Ga8O5(BO4)(BO3)3 [Cm] | DFT-HSE06 | calculated energy gap 4.78 eV [experimental value: Ga8O5(BO4)(BO3)3 (C2/m): band gap = 4.46 eV (powder, sol-gel synthesis)]
spinel CuRh2S4 [No. 227] | r2SCAN+rVV10 | calculated energy gap 0.00 eV [experimental value: band gap = 0 eV (a metal, no gap)]